* orthorhombic LaNiSn₂ [Cmcm]: DFT-r2SCAN ΔH_f -0.70 eV/atom
* trigonal Zn₄SeS₃ [P3m1]: r2SCAN+rVV10 bulk modulus B_0 77 GPa
* cubic Ca₂Pd₆B (331) surface [Fm-3m]: DFT-PBEsol workfunction 3.98 eV
* hexagonal ScTiSi [P-62m]: DFT-r2SCAN average volume per atom 18.0 Å3/atom